DFT results

orthorhombic AlBP2 [#31], uniaxial strain ∥ [100]: +2.25% | r²SCAN | unit-cell parameter a: 3.548 Å | b-axis lattice constant: 6.284 Å | unit-cell edge length c: 5.729 Å | ρ_calc: 2.593 g/cm³ | mean NN distance: 2.077 Å | min. B–1NN distance: 1.973 Å